r²SCAN run on Zr6CuAu2 (P-62m, #189), (21-30)-oriented surface finished: surface energy = 1.68 J/m²
r²SCAN run on ScVRu2 (P4/mmm, #123), (212)-oriented surface finished: surface energy = 2.45 J/m²
r²SCAN run on Ca15Sc(BO3)(SeO3)15 (P1, #1), (100)-oriented surface finished: surface energy = 0.26 J/m²
r²SCAN run on Cs2Sc6S9 (P-31m, #162), (0001)-oriented surface finished: surface energy = 0.25 J/m²
r²SCAN run on MgSe2 (Pnnm, #58), (101)-oriented surface finished: surface energy = 0.34 J/m²
r²SCAN run on Li6CuAl2 (R-3m, #166), (10-10)-oriented surface finished: surface energy = 0.87 J/m²
r²SCAN run on Y2ScPt7P3 (I-4m2, #119), (001)-oriented surface finished: surface energy = 1.50 J/m²
r²SCAN run on ScAg3In2 (P-62m, #189), (11-20)-oriented surface finished: surface energy = 0.53 J/m²
r²SCAN run on MnFeSi2 (P21, #4), (10-2)-oriented surface finished: surface energy = 1.91 J/m²
r²SCAN run on Zr2Co2Ga3Al7 (I4mm, #107), (118)-oriented surface, no spin finished: surface energy = 1.56 J/m²
r²SCAN run on YOsIr (Amm2, #38), (011)-oriented surface finished: surface energy = 2.22 J/m²
r2SCAN+rVV10 run on LuAg6ScSb4S12 (R3), (0001) surface finished: surface energy = 0.46 J/m²
r2SCAN+rVV10 run on wolframite-type MgMoO4 (P2/c, #13), (010)-oriented surface finished: surface energy = 0.77 J/m²
r2SCAN+rVV10 run on Ra6AgS5 (P21/m, #11), (20-5)-oriented surface finished: surface energy = 0.43 J/m²
r²SCAN run on ScMnCo (Imma), (010) surface finished: surface energy = 1.83 J/m²
r²SCAN run on RbErS2 (R-3m, #166), (10-17)-oriented surface finished: surface energy = 0.47 J/m²